With r2SCAN, we obtain for rhombohedral Pu3NaCs2O12 (R-3m) a theoretical band gap Eg of 1.15 eV.
With r2SCAN+rVV10, we obtain for monoclinic SnBiNaS3 (P21/m) a main component Vzz of the EFG tensor at Na of 0.30 ×10²¹ V/m², an asymmetry parameter η of the Na EFG tensor of 0.31, a Na quadrupolar coupling constant CQ (absolute value) of 0.759 MHz, a frequency of the uppermost Na NQR line of 0.385 MHz, a main component Vzz of the EFG tensor at Bi of 4.13 ×10²¹ V/m² and an asymmetry parameter η of the Bi EFG tensor of 0.09.
With r2SCAN, we obtain for rhombohedral Sc2Zn2O5 (R3m) an average Bader volume per Zn atom of 10.7 Å³, an average Bader volume per Sc atom of 8.8 Å³ and an average Bader volume per O atom of 14.2 Å³.
Calculations on orthorhombic Al2Pd8Mn (Immm) with r2SCAN yield a magnetization of 0.32 T and a Fermi-level spin polarization of 8 %.
Calculations on cubic Cr4Mn3SrO12 (Im-3) with HSE06 yield a theoretical bandgap Eg for a single spin orientation of 4.83 eV.
Calculations on rhombohedral zinc thiogallate (ZnGa2S4) (R-3m) with r2SCAN yield a r²SCAN energy gap without spin-orbit interaction of 1.57 eV.
With r2SCAN+U, we obtain for monoclinic MnV2P3O12 (C2/c) a main component Vzz of the EFG tensor at Mn of -3.78 ×10²¹ V/m², an asymmetry parameter η of the Mn EFG tensor of 0.07, a Mn quadrupolar coupling constant CQ (absolute value) of 30.1 MHz, a frequency of the uppermost Mn NQR line of 9.03 MHz, a main component Vzz of the EFG tensor at V of -7.83 ×10²¹ V/m² and an asymmetry parameter η of the V EFG tensor of 0.26.
Calculations on TlLaS2 (R-3m) with r2SCAN+rVV10 yield an E_f of -1.74 eV per atom.
Calculations on tetragonal ZnRu3Y4 (P4/mmm) with r2SCAN yield a plasma frequency of 4.39 eV, a root-mean-square Fermi velocity of 5.47 ×10⁵ m/s, an electrical resistivity times electron MFP of 15.1 ×10⁻¹⁶ Ω m², a ħω_p,min of 4.00 eV, a largest principal plasma frequency of 5.08 eV and a resistivity–mean free path product along the best axis of 12.2 ×10⁻¹⁶ Ω m².
With r2SCAN, we obtain for orthorhombic Y4LaS5 (Immm) a main component Vzz of the EFG tensor at La of -6.79 ×10²¹ V/m², an asymmetry parameter η of the La EFG tensor of 0.45, a La quadrupolar coupling constant CQ (absolute value) of 33.8 MHz and a frequency of the uppermost La NQR line of 7.10 MHz.
Calculations on monoclinic MnNiIO6 (C2/c) with r2SCAN+U yield an average partial charge on nickel by Bader partitioning of 1.38 e, an average partial charge on manganese by Bader partitioning of 1.89 e, an average partial charge on iodine by Bader partitioning of 3.61 e and an average partial charge on oxygen by Bader partitioning of -1.15 e.
Calculations on TlAuI6 (P-1) with r2SCAN+rVV10 yield an energy spacing of the two uppermost valence bands of 0.16 eV.
With r2SCAN, we obtain for U2N2Se (P-3m1) an unscreened Drude plasma frequency ħω_p of 0.96 eV, a minimum unscreened plasma energy over polarizations of 0.18 eV, a total solar absorptance of an opaque surface of 68 %, a visible light transmittance of a 10 nm film of 59 % and an absorptive part ε2 of the interband dielectric function averaged from 800 to 2500 nm of 11.
With r2SCAN, we obtain for Ca4InO5 (I4/m) a small-sphere absorption in water over the 400–700 nm range of 1.1 μm²/μm³ and a small-sphere absorption in water over the 700–1350 nm range of 15 μm²/μm³.
With r2SCAN, we obtain for SrYSi2 (Amm2) an E_f of -0.62 eV per atom.
Calculations on monoclinic CuGeTeO6 (C2/c) with r2SCAN+U yield a theoretical min. direct gap of 2.12 eV and a theoretical band gap with SOC of 2.03 eV.
Calculations on trigonal silver hexafluoroantimonate (AgSbF6) (P-31c) with r2SCAN + spin-orbit coupling yield a spin-splitting energy ΔE (VB) of 0.00 meV, a spin-splitting parameter α of the valence band of 0.00 eV Å, a conduction band spin-splitting energy of 0.00 meV and a CB spin-splitting coefficient α of 0.00 eV Å.
Calculations on orthorhombic PtTa2Ti (Ama2) with r2SCAN yield an atomic volume of 16.7 Å3/atom.
Calculations on monoclinic W3Ta4 (Cm) with r2SCAN yield a number of 5d electrons per tantalum atom in filled states of 4.0, a mean energy of the filled tantalum 5d states measured from the Fermi level of -2.02 eV, a number of 5d electrons per tungsten atom in filled states of 5.0 and a mean energy of the filled tungsten 5d states measured from the Fermi level of -2.21 eV.
With r2SCAN shifted to the HSE06 gap, we obtain for Cu2InAlS4 (I-42m) a n(E ⊥ c) at 589 nm of 2.65 and a RI at 589 nm (along c) of 2.83.
With r2SCAN, we obtain for pyrite-type manganese diselenide an electron effective mass for density of states calculations of 4.8 m_0, a NC (300 K) of 2.7e+20 cm^-3, an energy separation to the next conduction band of the same spin of 0.00 eV, a mh* of 0.74 m_0, a mh* (DOS) of 0.85 m_0 and a Nv at room temperature of 2e+19 cm^-3.
Calculations on triclinic Mn5SnP6O24 (P1) with r2SCAN+U yield a Nv at room temperature of 7.1e+19 cm^-3, an energy separation to the next valence band of the same spin of 0.30 eV and a splitting between the highest spin-up and highest spin-down valence states of 0.55 eV.
With r2SCAN, we obtain for orthorhombic GaAu3Zr2 (Fmmm) a total DOS at the Fermi energy calculated with SOC of 0.47 per eV per atom.
Calculations on Na4Li5(BO3)3 (C2/c) with r2SCAN shifted to the HSE06 gap yield a n∞ of 1.54, a high-frequency dielectric constant of 2.39, an index of refraction n for 589 nm light of 1.56, a birefringence in the long-wavelength limit of 0.022, a 589 nm birefringence of 0.023 and a νd of 64.
Calculations on Ba2PtAu3 (Pmm2) with r2SCAN yield an average partial charge on barium by Bader partitioning of 1.38 e, an average partial charge on platinum by Bader partitioning of -0.86 e and an average partial charge on gold by Bader partitioning of -0.63 e.
Calculations on monoclinic YHoK2Te4 (P2/m) with HSE06 (remark: 4f levels left out) yield a theoretical band gap Eg of 1.94 eV.
With r2SCAN, we obtain for monoclinic Rh3YP2 (C2/m) an interband part of Im ε(ω) at a photon energy of 3 eV of 13 and an interband part of Im ε(ω) at a photon energy of 5 eV of 8.4.
Calculations on orthorhombic InHf4Sc (Cmmm) with r2SCAN yield a Sc 3d partial density of states at the Fermi level per eV per Sc atom of 1.21, a Hf 5d partial density of states at the Fermi level per eV per Hf atom of 0.75, an In 5s partial density of states at the Fermi level per eV per In atom of 0.013 and an In 5p partial density of states at the Fermi level per eV per In atom of 0.36.
With r2SCAN+rVV10 shifted to the HSE06 gap, we obtain for monoclinic SbNSe (P21/c) a n∞ of 2.50, a high-frequency dielectric constant of 6.26, an index of refraction n for 589 nm light of 2.99, a birefringence in the long-wavelength limit of 0.425, a 589 nm birefringence of 0.911 and a photon energy hν at the 1 per micron onset of direct absorption of 2.18 eV.
With r2SCAN+U, we obtain for tetragonal MoVTiO6 (P42nm) a V quadrupolar coupling constant CQ (absolute value) of 8.78 MHz, a frequency of the uppermost V NQR line of 1.86 MHz, a main component Vzz of the EFG tensor at Mo of 3.74 ×10²¹ V/m², an asymmetry parameter η of the Mo EFG tensor of 0.24, a Mo quadrupolar coupling constant CQ (absolute value) of 1.99 MHz and a frequency of the uppermost Mo NQR line of 0.590 MHz.
Calculations on tetragonal Pt4TiY2Si3 (P-4m2) with r2SCAN yield an Y 4d partial density of states at the Fermi level per eV per Y atom of 0.85, a Ti 3d partial density of states at the Fermi level per eV per Ti atom of 1.40, a Pt 5d partial density of states at the Fermi level per eV per Pt atom of 0.51 and a Si 3p partial density of states at the Fermi level per eV per Si atom of 0.44.
Calculations on tetragonal Pt4Mo5 (I4/mmm) with r2SCAN yield a Mo 4d partial density of states at the Fermi level per eV per Mo atom of 0.92 and a Pt 5d partial density of states at the Fermi level per eV per Pt atom of 0.39.